DFT results

[ωB97M-V/SMD//B3LYP-D4 with no outer waters] [CeF4(OH)(H2O)2]- in aqueous media, heptacoordinate PBP geometry, S = 0: IAO charge on Ce = 1.31 e, IAO charge per coordinated F (avg.) = -0.55 e, hydroxide ligand IAO charge = -0.41 e, mean net charge per inner-sphere water molecule in the intrinsic atomic orbital basis = 0.14 e, net atomic charge of the most positive H from IAO population analysis = 0.424 e